Calculated properties

formula	space group	case	method	ionization energy [eV]
LaAuO2	R-3m	(11-20) surface plane, 3.9-Å-thick slab	PBEsol+D3	4.50
NaSbTe2	R-3m	(11-20) surface plane, 6.5-Å-thick slab	PBE0@PBE	4.84